Computed values

- UNa<sub>2</sub>S<sub>3</sub> (010) [C2/m], 5.9 Å thick: DFT-r2SCAN largest atomic spin magnetic moment 0.056 Bohr magnetons